First-principles data

triclinic Lu$_3$CuO$_6$ [P$\bar{1}$] / r2SCAN+U / net spin moment 0.00 μ_B/atom
orthorhombic scandium(III) sulfide [Fddd] / r2SCAN+rVV10 / net spin moment 0.00 μ_B/atom
orthorhombic Hf$_3$GaN [Cmcm] / r2SCAN+rVV10, for its lowest face / E$_{surf}$ 2.12 J/m^2 / work function Φ 4.06 eV
Rb2TiTeO6 [R3] / the Bethe-Salpeter equation (on r2SCAN's bands) / E$_b$^BSE (lowest singlet exciton) 1.174 eV / exciton singlet–triplet splitting 108.0 meV / energy spacing from the lowest singlet exciton (S$_1$) to the first nondark one 250 meV / energy separation from S$_1$ to the first bright excitonic state 960 meV